{"formula": "Pd₂P", "sg": "Fm-3m, #225", "case": "(111) surface, thickness t = 19.6 Å", "xc": "GGA-PBEsol", "E_surf [J m-2]": 0.91}